Calculated properties

formula & system & functional & remark & result \\
\hline
hexagonal close-packed Ru & scandium substitutional (Sc_Ru) & GGA-PBEsol & this method missed its lab check & relaxation volume 4.5 Å³; slope of the formation energy with tensile biaxial strain in the (001) plane -96 meV/%; slope of the formation energy with tensile strain under uniaxial stress along [100] -36 meV/% \\
amorphous Ga-Zn mixed oxide with a molar Ga-to-Zn ratio of 1:1 & O atom (neighbours Ga at 1.83 Å (which has 3 O), Zn at 1.97 Å (4 O), Ga at 2.11 Å (5 O); 2.0 Å from the defect) at an O vacancy holding one H (charge 0; as H on metal; the missing O was bonded to 2 Ga and 2 Zn; nearest metals Zn at 1.9 Å, Zn at 2.0 Å, Ga at 2.4 Å, Ga at 2.4 Å and Zn at 3.1 Å) & HSE06 on r²SCAN geometries & a learned potential made the glass; this form is never the stable one in HSE06 & net s spin on the atom (in its PAW sphere) 0.011 electrons; net p spin on the atom (in its PAW sphere) 0.112 electrons \\
oxygen vacancy near the a-HfO₂/a-In₃GaZn₂O₈ interface & 1.2 Å into the amorphous HfO2 from interface 2, total charge +1, reaction: H in the O vacancy → the vacancy + H on a nearby anion & HISS & one path at one site in one model; the products have a lower arrangement; not checked against measurements & reverse barrier 0.49 eV; reaction energy (final less initial state) 1.48 eV \\
Al-doped InGaZnO₄ (R3m, 25% of Ga sites substituted, 3.1×10²¹ cm⁻³) & layered Ga/Zn ordering, periodically repeated neutral impurities, r2SCAN lattice of the pure host crystal, spin-orbit coupling not included & TASK on r²SCAN geometries & not checked against measurements & band velocity relative to the undoped band's (corrected for the array's band folding, conduction band, at the level that one electron per dopant would reach) 0.98; spectral weight kept by the unfolded band (conduction band, at the level that one electron per dopant would reach) 97 %; share of the band on Al (conduction band, at the level that one electron per dopant would reach) 1.1 %; share of the band on the replaced atom before doping (conduction band, at the level that one electron per dopant would reach) 4.8 % \\